DFT results

| Crystal | Space group | System | Theory | Remark | Result |
|---|---|---|---|---|---|
| niobium nitride (Nb2N) | No. 162 | F_{i}, alternative low-energy configuration, F coordinated to 6 Nb and 2 N, 2.17 Å from the closest Nb site of the defect-free lattice | r2SCAN | not checked against measurements | ZPE-uncorrected site energy measured from the r2SCAN-preferred fluorine site (coordination of 4 Nb and 3 N) 0.23 eV |
| TaN | P-62m | interstitial He, another low site, He next to 1 Ta and 3 N, 1.57 Å from the nearest ideal Ta site | r2SCAN | not checked against measurements | ZPE-uncorrected site energy measured from the r2SCAN-preferred helium site (coordination of 4 Ta and 6 N) 0.03 eV |